Calculated properties

hexagonal PbTaSe2 (P-6m2, No. 187); r²SCAN; width of the photon-energy range with indefinite permittivity: 0.39 eV; metric chroma (C*): 2; L* colour parameter: 68; red–green coordinate a*: -2; CIE b*: 1; minimum plasma energy over polarizations: 2.58 eV
LuSeF (Pnma); r²SCAN; mean atomic volume: 17.9 Å³/atom
SrCaSi (Pnma); HSE06; computed bandgap: 0.85 eV
thiogallate-type CdAl2Se4; an independent-particle absorption spectrum (r2SCAN, shifted to HSE06's gap); Δn(589 nm): 0.020; 589 nm refractive index: 2.48; computed energy of the absorption threshold above the fundamental gap: 0.03 eV
tetragonal Zr5NiSb9 (P4/n, No. 85); r²SCAN; transport spin polarization (negative if minority spins dominate): 0.0 %; ωp,min over all directions: 1.24 eV; ωp (maximum over directions): 3.31 eV; ρλ product: 30.5 10⁻¹⁶ Ω m²; resistivity × electron MFP, best axis: 22.4 10⁻¹⁶ Ω m²; worst-axis ρλ product: 107.8 10⁻¹⁶ Ω m²
orthorhombic AgNO2 (Imm2, No. 44); r²SCAN; magnetic moment: 0.00 Bohr magnetons per atom
hexagonal SrCaNi2P2 (P-6m2, No. 187); phonons alone in r2SCAN, at 300 K; electron λ_mfp (300 K, r2SCAN): 8.0 nm
monoclinic NaLaNb4O12 (P2, No. 3); r²SCAN; mass density: 5.00 g cm⁻³; decomposition energy ΔEd (compound minus competing phases): 13 meV/atom; cohesive energy: 6.63 eV/atom
rhombohedral GaF3 (R-3c, No. 167); r²SCAN; modulus of rigidity (G): 51 GPa; Young's modulus (Y): 109 GPa
tetragonal SrPbS2 (P4/mmm, No. 123); an optimally tuned hybrid (PBE-based); tuned short-range exact-exchange mixing parameter: 29.3 %; spread of the WF selected for tuning: 3.83 Å²
tetragonal CaPt2Al2 (P4/nmm, No. 129); r2SCAN+rVV10; width of the photon-energy range with indefinite permittivity: 0.00 eV; metric chroma (C*): 9; L* colour parameter: 86; red–green coordinate a*: 0.00; CIE b*: 9; minimum plasma energy over polarizations: 3.40 eV
orthorhombic KInBr4 (Ama2, No. 40); r2SCAN+rVV10; mass density: 3.61 g cm⁻³; decomposition energy ΔEd (compound minus competing phases): 16 meV/atom; cohesive energy: 2.91 eV/atom